Computed values

crystal	space group	theory	result
CaScSe2	R-3m	r2SCAN meta-GGA	DOS at EF 0.48 per eV per atom
MgO7P2V	P-1	r2SCAN+U	effective mass mn* for electrons 6° away from [10−1] 0.48 m_e; effective mass mn* for electrons 14° away from [111] 0.71 m_e; effective electron mass at 22° to the b* axis 0.81 m_e
C11H20Cl3GaN2	P-1	r2SCAN+rVV10	occupation n_2p per N atom 3.2; occupied N 2p band centre relative to the VBM -5.85 eV; occupation n_1s per H atom 0.7; occupied H 1s band centre relative to the VBM -4.58 eV; occupation n_4s per Ga atom 0.8; occupied Ga 4s band centre relative to the VBM -8.07 eV
UTe2Br2	C2/m	r2SCAN+rVV10	nearest-neighbour Te–Te distance 2.71 Å; U–Br nearest-neighbor distance 2.86 Å